DFT results

| compound | space group | system | measured | functional | remark | result |
|---|---|---|---|---|---|---|
| Ti2Ru3RhAl2 | I-4m2 | - | - | r2SCAN meta-GGA | - | cell volume per atom 14 Å³/atom |
| Sn3Ge | P-4m2, no. 115 | - | - | r2SCAN meta-GGA | - | cell volume per atom 32 Å³/atom |
| Cd2Sn3O8 | C2/m, no. 12 | at 4.5 GPa | - | SevenNet-0 (machine-learned potential) | - | cell volume per atom 14 Å³/atom |
| Ti2VSi3 | Amm2, no. 38 | +0.8% biaxial strain in the (100) plane | - | r2SCAN meta-GGA | - | lattice parameter a 3.533 Å; unit cell dimension b 3.774 Å; lattice parameter c 12.56 Å; theoretical density 4.579 g/cm³; average distance from each atom to its closest neighbor 2.591 Å; minimum first-shell distance around Ti 2.585 Å |
| Ta5Ni | C2/m, no. 12 | - | - | PET-OMat-S (machine-learned potential) | - | bulk elastic modulus 197 GPa |
| ZrCo2BSi | I4mm | - | - | r2SCAN meta-GGA | - | calculated E_gap 0.0 eV |
| TiGeSn2S4Se4 | P1, no. 1 | - | - | rVV10 | doubtful: it relaxed to a cell whose proportions differ from the given one's by over 8% | E_form -0.5 eV per atom |
| SnGe9 | R3m, no. 160 | - | - | r2SCAN meta-GGA | without LO-TO splitting | highest optical phonon frequency at Γ 288 1/cm |
| SrBi2O6 | P-31m, no. 162 | at 9 GPa | SrBi2O6 (P-31m) at ambient pressure: optical gap = 1.93 eV (diffuse reflectance) | HSE06 hybrid DFT | - | calculated E_gap 3.0 eV |
| L12 FePd3 | - | +3% biaxial strain in the (110) plane | unstrained FePd3 (Pm-3m): band gap = 0 eV (a metal, no gap) | HSE06 hybrid DFT | - | calculated E_gap 0.0 eV |
| RbTl2NbSe4 | I-42m, no. 121 | - | - | TPSS | - | cell volume per atom 33 Å³/atom |
| K2Na2SeTe | P4mm, no. 99 | - | - | RS-DDH | - | calculated E_g (direct) 3.513 eV |